## HfTi2AlC (space group P4/mmm, No. 123)
DFT (r2SCAN) results
reflectance (450 nm): 54 %
reflectance (550 nm): 50 %
reflectance (633 nm): 48 %
reflectance (650 nm): 47 %

## Ca2Ga2SiO6(OH)2 (space group I-42m, No. 121)
DFT (r2SCAN) results
mean Bader basin volume (Ca): 11.9 Å³
mean Bader basin volume (Ga): 8.9 Å³
mean Bader basin volume (H): 2.2 Å³
mean Bader basin volume (Si): 2.8 Å³
mean Bader basin volume (O): 16.1 Å³